DFT results

r2SCAN+rVV10 predicts that CaNbO<sub>2</sub>N (space group No. 9) has a formation energy from the elements of -2.60 eV atom⁻¹.

r²SCAN gives sillenite Bi<sub>12</sub>SiO<sub>20</sub> a formation energy from the elements of -1.47 eV atom⁻¹.

DD-r2SCANH with spin-orbit coupling gives LaSBr (space group No. 14) a calculated bandgap energy of 4.43 eV.

r²SCAN gives Pt<sub>3</sub>Sb (space group No. 139) a formation energy from the elements of -0.19 eV atom⁻¹.

Boltzmann equation in PET-MAD, on a structure that the potential relaxed and DFT didn't gives YSc3O6 (space group Ia-3) (temperature: 300) an average fractional linewidth Γ/ω at room temperature from the phonon BTE with an ML potential of 1.7 %, a wave-like tunneling fraction of κ<sub>L</sub> at room temperature from the Boltzmann transport equation with a machine learning potential of 12 % and a relative contribution of four-phonon processes to the scattering of heat-carrying modes at room temperature, from the Boltzmann transport equation with a machine-learned potential of 2 %.

r2SCAN+rVV10 gives Li<sub>2</sub>PdH<sub>4</sub> (space group No. 139) a formation energy from the elements of -0.34 eV atom⁻¹.

r²SCAN gives Li<sub>2</sub>MgSi (space group No. 225) a formation energy from the elements of -0.19 eV atom⁻¹.

r²SCAN gives LiZn<sub>2</sub>Ga (space group No. 225) a mean atomic volume of 14.5 Å3/atom.